With DFT (r2SCAN), we obtain for CuCrZrS<sub>4</sub> in Cm, no. 8 a quadrupole coupling size (Cr) of 7.50 MHz, a highest NQR line (Cr) of 3.81 MHz, a field gradient Vzz (Zr) of 3.38 ×10²¹ V/m², a field gradient's asymmetry (Zr) of 0.67, a quadrupole coupling size (Zr) of 14.4 MHz and a highest NQR line (Zr) of 4.02 MHz. Calculations on Sr<sub>3</sub>ScAl<sub>2</sub>O<sub>8</sub> in C2/c, no. 15 with DFT (r2SCAN) yield a quadrupole coupling size (Al) of 2.71 MHz and a highest NQR line (Al) of 0.800 MHz. With r²SCAN+rVV10, we obtain for CaHfCl<sub>6</sub> in P-31c, no. 163 a quadrupole coupling size (Hf) of 2.21 MHz, a highest NQR line (Hf) of 0.474 MHz, a field gradient Vzz (Cl) of 5.67 ×10²¹ V/m², a field gradient's asymmetry (Cl) of 0.66, a quadrupole coupling size (Cl) of 11.2 MHz and a highest NQR line (Cl) of 5.99 MHz. With DFT (r2SCAN), we obtain for Zr<sub>2</sub>GaSb in P2<sub>1</sub>/m, no. 11 a quadrupole coupling size (Sb) of 109 MHz and a highest NQR line (Sb) of 31.8 MHz. Calculations on Mg<sub>2</sub>Ir<sub>5</sub>PtB<sub>2</sub> in P4/mbm, no. 127 with DFT (r2SCAN) yield a quadrupole coupling size (B) of 0.479 MHz and a highest NQR line (B) of 0.242 MHz. Calculations on ScZnGa<sub>4</sub> in Immm, no. 71 with DFT (r2SCAN) yield a quadrupole coupling size (Zn) of 9.99 MHz, a highest NQR line (Zn) of 2.65 MHz, a field gradient Vzz (Ga) of 6.45 ×10²¹ V/m², a field gradient's asymmetry (Ga) of 0.32, a quadrupole coupling size (Ga) of 26.7 MHz and a highest NQR line (Ga) of 13.6 MHz. Calculations on Cs<sub>2</sub>SrHg<sub>2</sub>I<sub>6</sub> in C2/m, no. 12 with r²SCAN+rVV10 yield a quadrupole coupling size (Sr) of 25.4 MHz and a highest NQR line (Sr) of 4.13 MHz. Calculations on CaPdAgAu in I-4m2, no. 119 with DFT (r2SCAN) yield a quadrupole coupling size (Pd) of 112 MHz, a highest NQR line (Pd) of 33.7 MHz, a field gradient Vzz (Ag) of -11.7 ×10²¹ V/m² and a field gradient's asymmetry (Ag) of 0.00. Calculations on SrPdVO5 in P-1 with DFT (r2SCAN) yield a quadrupole coupling size (V) of 3.15 MHz and a highest NQR line (V) of 0.620 MHz. Calculations on LaTe<sub>2</sub>S in Cmcm, no. 63 with r²SCAN+rVV10 yield a quadrupole coupling size (S) of 5.88 MHz and a highest NQR line (S) of 2.94 MHz. With r²SCAN+rVV10, we obtain for C3H4LiN7O in P-1 a quadrupole coupling size (O) of 6.66 MHz and a highest NQR line (O) of 1.77 MHz. Calculations on HfNi<sub>4</sub>As<sub>2</sub> in P4<sub>2</sub>/mnm, no. 136 with DFT (r2SCAN) yield a quadrupole coupling size (Ni) of 7.51 MHz, a highest NQR line (Ni) of 4.09 MHz, a field gradient Vzz (As) of 2.95 ×10²¹ V/m², a field gradient's asymmetry (As) of 0.22, a quadrupole coupling size (As) of 22.2 MHz and a highest NQR line (As) of 11.2 MHz.